Simulation summary

| Formula | System | Functional | Remark | Barrier to permeation (highest point of the easiest path through the glass, relative to the free gas) [eV] | Barrier to diffusion (highest point of the easiest path through the glass, relative to the lowest site) [eV] | Zero-point correction to the barrier to permeation [eV] |
|---|---|---|---|---|---|---|
| amorphous SiO2 | one Kr atom, at one cell's bottleneck, in a ring of 8 Si and 8 O atoms, centred 2.05 Å from the nearest atom of the undisturbed glass, closest contact Kr to O 2.69 Å | r2SCAN+rVV10 | not checked against measurements; a learned potential made the glass | 1.62 | 1.95 | 0.02 |